Calculations on Sc6AlInN8 (P2/m) with LDA (VWN) (remark: doubtful: it includes the strain energy of another functional's geometry) yield an excess enthalpy over a mechanical mixture of R-3m Sc₃InN₄ and R-3m Sc₃AlN₄ of 17.51 meV per atom.
Calculations on a (001) slab of bismuth(III) fluoride (Pnma) (thickness t = 7.6 Å) with WC (remark: doubtful: it includes the strain energy of another functional's geometry) yield a specific surface energy of 0.60 J m-2.